At the r2SCAN+rVV10 level, a free-standing (100) film of 6 cation layers cut from α-PbO2-type (Pbcn) GeO2 (indexed on a 4.3 × 5.3 × 4.8 Å cell, with 1 HF taken up on each face per 25 Å² cell) (remark: not checked against measurements) shows a ⟨d(F–cation)⟩ for surface F bound to 1 cation of 1.76 Å, a mean net atomic charge from Bader analysis for surface fluorine bound to 1 cation of -0.73 e, a ⟨M–O⟩ bond length of 2-coordinated surface O atoms of 1.78 Å, a mean net Bader charge of surface O coordinated to 2 metal atoms of -1.18 e, a ⟨M–O⟩ bond length of 3-coordinated surface O atoms of 1.89 Å and a mean net Bader charge of surface O coordinated to 3 metal atoms of -1.29 e.
According to HISS, a regular Si-Si bond with added H and OH near the interface of SiO2 on Si0.75Ge0.25(001) strained to Si (1.6 Å from interface 1 on the Si0.75Ge0.25 side) (remark: one site in one model; a lower structure may be missing; its depth differs with its charge; not checked against measurements) has a binding energy (positive if bound) relative to a free H atom and a free OH radical (charge +2 before and after) of 6.27 eV, a binding energy (positive if bound) relative to a free H atom and a free OH radical (charge +1 before and after) of 6.02 eV, a binding energy (positive if bound) relative to a free H atom and a free OH radical (charge 0 before and after) of 5.46 eV, a binding energy (positive if bound) relative to a free H atom and a free OH radical (Fermi level at the VBM of Si0.75Ge0.25) of 5.46 eV, a binding energy (positive if bound) relative to a free H atom and a free OH radical (Fermi level at mid-gap of Si0.75Ge0.25) of 5.46 eV and a binding energy (positive if bound) relative to a free H atom and a free OH radical (Fermi level at the CBM of Si0.75Ge0.25) of 5.46 eV.